Calculated properties

crystal	space group	system	theory	remark	hole effective mass (harmonic mean over directions) [m_e]
Sr2CrN3	P-1	at 12 GPa	MS2	doubtful	2.636
Ba2ZrTiO6	Fm-3m	-1% uniaxial strain along [110]	rev-vdW-DF2	-	1.140
thiospinel ZnCo2S4	-	-	DFT-PBEsol	-	1.977
Rb2PbSeSO6	R-3m	on the lattice of Rb2CdSeSO6	DFT-r2SCAN	-	4.099